DFT results

HSE06 gives La4In2O (100) (I4/mmm) (7.3 Å film) a work function of 2.7 eV.
HSE06 predicts that Au_Al in Ti3AlC (C2/m) (1 in 7) has a DOS within ~0.4 eV of EF of 0.438 states/eV per atom.
OFR2 gives Se substituting for Te (site 2 of 3) in Sc5Te8 (C2/m) (1 in 16) (remark: doubtful: it includes the strain energy of another functional's geometry) an energy of substitution of -0.7 eV.
r2SCAN gives AuAg2 (Fddd) a unit cell dimension a of 5.896 Å, a unit-cell parameter b of 5.899 Å and a lattice parameter c of 23.97 Å.
PET-OMAD-S (machine-learned potential) gives Sb_Sn in Mg3Au4Sn (Im-3m) (1 in 4) an energy of substitution of 0.5 eV.
HSE06 predicts that a (11-20) film of FrLuS2 (about 8 Å thick (on the ordered crystal's own axes), with K for the outermost Fr) has a conduction band minimum below the vacuum level of 1.9 eV.
r2SCAN+D3(BJ)-ATM gives Ge_N (4-fold site) in LaTaN2O (Fmm2) (1 in 12) a calculated occupied-unoccupied gap of 0.000 eV.
r2SCAN predicts that a neutral Rh vacancy (12-fold site) in BaRh6Ge4 (P-6m2) (33-atom cell, from the pure elements) has an E_form of 0.9 eV.
In the lab, AlP (F-43m) shows an electronic permittivity of 7.5 (sphalerite, derived from refractive index measurements) and a refractive index of 3 (zincblende, 300 K). PBEsol+D3(BJ) predicts that zinc-blende AlP (F-43m) has an average ε∞ of 8.276, a polarization-averaged long-wavelength refractive index of 2.877 and a ne − no of 0.000.
mTASK predicts that Ta3As (P1) has a DOS within ~0.4 eV of EF of 0.478 states/eV per atom.
r2SCAN gives Nb5WGa2 (P-4m2) a DOS within ~0.4 eV of EF of 1.056 states/eV per atom and a ΔE_mix vs. Pm-3n W3Ga and Pm-3n Nb3Ga of 3.944 meV per atom.
HSE06 predicts that the (11-20) surface of Hf4InC2Sb (P-6m2) (5.0 Å film) (remark: doubtful: it includes the strain energy of another functional's geometry) has a specific surface energy of 2.1 J/m2.